Computed values

Formula, Case, Functional, Remark, Result
gas-phase abstraction MoO2(acac)2 + OH → MoO2(CH3C(O)CHC(CH2)O)(acac) + H2O, acac: acetylacetonate, transition-state theory with Eckart tunneling on PW6B95-D3(BJ)//ωB97X-D3(BJ), "not checked against measurements; overstated, as the saddle lies below the reactants", "log10 of the rate constant in cm³ molecule⁻¹ s⁻¹ (100 °C, high-pressure limit) -11.5; log10 of the rate constant in cm³ molecule⁻¹ s⁻¹ (200 °C, high-pressure limit) -11.9; log10 of the rate constant in cm³ molecule⁻¹ s⁻¹ (300 °C, high-pressure limit) -12.2; log10 of the rate constant in cm³ molecule⁻¹ s⁻¹ (400 °C, high-pressure limit) -12.3"
homogeneous gas reaction in which SiHI2CH2CH3 and Zn(C2H5)2 swap ligands to yield SiI2(CH2CH3)2 and ZnH(C2H5), -, transition-state theory with Eckart tunneling on PW6B95-D3(BJ)//ωB97X-D3(BJ), not checked against measurements, "log10 of the rate constant in cm³ molecule⁻¹ s⁻¹ (100 °C, high-pressure limit) -30.3; log10 of the rate constant in cm³ molecule⁻¹ s⁻¹ (200 °C, high-pressure limit) -27.4; log10 of the rate constant in cm³ molecule⁻¹ s⁻¹ (300 °C, high-pressure limit) -25.5; log10 of the rate constant in cm³ molecule⁻¹ s⁻¹ (400 °C, high-pressure limit) -24.1"
gas-phase protolysis WH2Cp2 + CH3SH → WH2(CH3S)Cp + CpH, -, transition-state theory with Eckart tunneling on PW6B95-D3(BJ)//ωB97X-D3(BJ), "the same calculation in ωB97M-V missed its lab check on rates; part of the path wasn't followed, so the barrier may be higher", "log10 of the rate constant in cm³ molecule⁻¹ s⁻¹ (100 °C, high-pressure limit) -34.9; log10 of the rate constant in cm³ molecule⁻¹ s⁻¹ (200 °C, high-pressure limit) -30.6; log10 of the rate constant in cm³ molecule⁻¹ s⁻¹ (300 °C, high-pressure limit) -27.8; log10 of the rate constant in cm³ molecule⁻¹ s⁻¹ (400 °C, high-pressure limit) -25.8"
vapor-phase HF addition to RuOF4 producing Ru(OH)F5, -, transition-state theory with Eckart tunneling on r2SCAN-D4//ωB97X-D3(BJ), "not checked against measurements; spin-contaminated; needs a change of spin, so may be far slower; another path, which needs no crossing of spins, may set the rate; may be far slower at low pressure", "log10 of the rate constant in cm³ molecule⁻¹ s⁻¹ (100 °C, triplet path, high-pressure limit) -24.2; log10 of the rate constant in cm³ molecule⁻¹ s⁻¹ (200 °C, triplet path, high-pressure limit) -21.7; log10 of the rate constant in cm³ molecule⁻¹ s⁻¹ (300 °C, triplet path, high-pressure limit) -20.0; log10 of the rate constant in cm³ molecule⁻¹ s⁻¹ (400 °C, triplet path, high-pressure limit) -18.7"
gas-phase oxidative addition Mo(CH2CHCH2)Cp(CO) + CH4 → MoH(CH2CHCH2)(CH3)Cp(CO), -, transition-state theory with Eckart tunneling on r2SCAN-D4//ωB97X-D3(BJ), the same calculation in ωB97M-V missed its lab check on rates; may be far slower at low pressure, "log10 of the rate constant in cm³ molecule⁻¹ s⁻¹ (100 °C, high-pressure limit) -17.5; log10 of the rate constant in cm³ molecule⁻¹ s⁻¹ (200 °C, high-pressure limit) -16.7; log10 of the rate constant in cm³ molecule⁻¹ s⁻¹ (300 °C, high-pressure limit) -16.1; log10 of the rate constant in cm³ molecule⁻¹ s⁻¹ (400 °C, high-pressure limit) -15.6"
gas-phase protolysis SiH(N(CH3)2)3 + HCl → SiHCl(N(CH3)2)2 + HN(CH3)2, -, transition-state theory with Eckart tunneling on PW6B95-D3(BJ)//ωB97X-D3(BJ), "the same calculation in ωB97M-V missed its lab check on rates; overstated, as the saddle lies below the reactants", "log10 of the rate constant in cm³ molecule⁻¹ s⁻¹ (100 °C, high-pressure limit) -14.8; log10 of the rate constant in cm³ molecule⁻¹ s⁻¹ (200 °C, high-pressure limit) -14.6; log10 of the rate constant in cm³ molecule⁻¹ s⁻¹ (300 °C, high-pressure limit) -14.5; log10 of the rate constant in cm³ molecule⁻¹ s⁻¹ (400 °C, high-pressure limit) -14.4"
silyl-transfer reaction HfI4 + Si2Cl6 → Hf(SiCl3)I3 + SiCl3I in the gas phase, -, transition-state theory with Eckart tunneling on PBE0-D3(BJ)//ωB97X-D3(BJ), not checked against measurements, "log10 of the rate constant in cm³ molecule⁻¹ s⁻¹ (100 °C, high-pressure limit) -40.4; log10 of the rate constant in cm³ molecule⁻¹ s⁻¹ (200 °C, high-pressure limit) -35.2; log10 of the rate constant in cm³ molecule⁻¹ s⁻¹ (300 °C, high-pressure limit) -31.8; log10 of the rate constant in cm³ molecule⁻¹ s⁻¹ (400 °C, high-pressure limit) -29.3"
"WOF4 + SiF2 → WO(SiF3)F3 (insertion, gas phase)", -, transition-state theory with Eckart tunneling on ωB97M-V//ωB97X-D3(BJ), "this method missed its lab check on rates; overstated, as the saddle lies below the reactants; may be far slower at low pressure", "log10 of the rate constant in cm³ molecule⁻¹ s⁻¹ (100 °C, high-pressure limit) -14.7; log10 of the rate constant in cm³ molecule⁻¹ s⁻¹ (200 °C, high-pressure limit) -14.6; log10 of the rate constant in cm³ molecule⁻¹ s⁻¹ (300 °C, high-pressure limit) -14.5; log10 of the rate constant in cm³ molecule⁻¹ s⁻¹ (400 °C, high-pressure limit) -14.4"
gas-phase protolysis RuCp2 + HBr → RuCpBr + CpH, -, transition-state theory with Eckart tunneling on r2SCAN-D4//ωB97X-D3(BJ), the same calculation in ωB97M-V missed its lab check on rates, "log10 of the rate constant in cm³ molecule⁻¹ s⁻¹ (100 °C, high-pressure limit) -29.6; log10 of the rate constant in cm³ molecule⁻¹ s⁻¹ (200 °C, high-pressure limit) -25.1; log10 of the rate constant in cm³ molecule⁻¹ s⁻¹ (300 °C, high-pressure limit) -22.8; log10 of the rate constant in cm³ molecule⁻¹ s⁻¹ (400 °C, high-pressure limit) -21.3"
gas-phase protolysis SiH(N(CH3)2)3 + N2H4 → Si(N(CH3)2)3(NHNH2) + H2, -, transition-state theory with Eckart tunneling on PW6B95-D3(BJ)//ωB97X-D3(BJ), the same calculation in ωB97M-V missed its lab check on rates, "log10 of the rate constant in cm³ molecule⁻¹ s⁻¹ (100 °C, high-pressure limit) -35.5; log10 of the rate constant in cm³ molecule⁻¹ s⁻¹ (200 °C, high-pressure limit) -31.3; log10 of the rate constant in cm³ molecule⁻¹ s⁻¹ (300 °C, high-pressure limit) -28.5; log10 of the rate constant in cm³ molecule⁻¹ s⁻¹ (400 °C, high-pressure limit) -26.5"
homogeneous gas reaction in which TaI5 and SiH(CH3)3 swap ligands to yield TaHI4 and SiI(CH3)3, -, transition-state theory with Eckart tunneling on ωB97M-V//ωB97X-D3(BJ), not checked against measurements, "log10 of the rate constant in cm³ molecule⁻¹ s⁻¹ (100 °C, high-pressure limit) -20.6; log10 of the rate constant in cm³ molecule⁻¹ s⁻¹ (200 °C, high-pressure limit) -19.5; log10 of the rate constant in cm³ molecule⁻¹ s⁻¹ (300 °C, high-pressure limit) -18.8; log10 of the rate constant in cm³ molecule⁻¹ s⁻¹ (400 °C, high-pressure limit) -18.2"
homogeneous gas reaction in which HfI4 and BCl3 swap ligands to yield HfClI3 and BCl2I, -, transition-state theory with Eckart tunneling on PW6B95-D3(BJ)//ωB97X-D3(BJ), not checked against measurements, "log10 of the rate constant in cm³ molecule⁻¹ s⁻¹ (100 °C, high-pressure limit) -17.7; log10 of the rate constant in cm³ molecule⁻¹ s⁻¹ (200 °C, high-pressure limit) -17.0; log10 of the rate constant in cm³ molecule⁻¹ s⁻¹ (300 °C, high-pressure limit) -16.5; log10 of the rate constant in cm³ molecule⁻¹ s⁻¹ (400 °C, high-pressure limit) -16.1"
the gas-phase oxidative addition RhH(CO)3 + CH3CH2I → RhH(C2H5)I(CO)3, -, transition-state theory with Eckart tunneling on ωB97M-V//ωB97X-D3(BJ), this method missed its lab check on rates; may be far slower at low pressure; backside and radical paths weren't searched, "log10 of the rate constant in cm³ molecule⁻¹ s⁻¹ (100 °C, high-pressure limit) -32.0; log10 of the rate constant in cm³ molecule⁻¹ s⁻¹ (200 °C, high-pressure limit) -28.5; log10 of the rate constant in cm³ molecule⁻¹ s⁻¹ (300 °C, high-pressure limit) -26.2; log10 of the rate constant in cm³ molecule⁻¹ s⁻¹ (400 °C, high-pressure limit) -24.5"
the gas-phase ligand exchange Hf(N(CH3)2)3Cp + BH3 → HfH(N(CH3)2)2Cp + BH2N(CH3)2, -, transition-state theory with Eckart tunneling on PBE0-D3(BJ)//ωB97X-D3(BJ), "not checked against measurements; in ωB97M-V at 300 °C it's limited by collisions, so only an upper bound; overstated, as the saddle lies below the reactants", "log10 of the rate constant in cm³ molecule⁻¹ s⁻¹ (100 °C, high-pressure limit) -9.2; log10 of the rate constant in cm³ molecule⁻¹ s⁻¹ (200 °C, high-pressure limit) -9.2; log10 of the rate constant in cm³ molecule⁻¹ s⁻¹ (300 °C, high-pressure limit) -9.1; log10 of the rate constant in cm³ molecule⁻¹ s⁻¹ (400 °C, high-pressure limit) -9.1"
the gas-phase abstraction Sc(acac)3 + CH3 → Sc(CH3C(O)CHC(CH2)O)(acac)2 + CH4, acac: acetylacetonate, transition-state theory with Eckart tunneling on ωB97M-V//ωB97X-D3(BJ), not checked against measurements, "log10 of the rate constant in cm³ molecule⁻¹ s⁻¹ (100 °C, high-pressure limit) -17.9; log10 of the rate constant in cm³ molecule⁻¹ s⁻¹ (200 °C, high-pressure limit) -17.1; log10 of the rate constant in cm³ molecule⁻¹ s⁻¹ (300 °C, high-pressure limit) -16.4; log10 of the rate constant in cm³ molecule⁻¹ s⁻¹ (400 °C, high-pressure limit) -15.9"
homogeneous gas-phase protolytic reaction between TaBr2F3 and HF producing TaBrF4 and HBr, -, transition-state theory with Eckart tunneling on r2SCAN-D4//ωB97X-D3(BJ), "the same calculation in ωB97M-V missed its lab check on rates; overstated, as the saddle lies below the reactants", "log10 of the rate constant in cm³ molecule⁻¹ s⁻¹ (100 °C, high-pressure limit) -10.3; log10 of the rate constant in cm³ molecule⁻¹ s⁻¹ (200 °C, high-pressure limit) -10.9; log10 of the rate constant in cm³ molecule⁻¹ s⁻¹ (300 °C, high-pressure limit) -11.2; log10 of the rate constant in cm³ molecule⁻¹ s⁻¹ (400 °C, high-pressure limit) -11.5"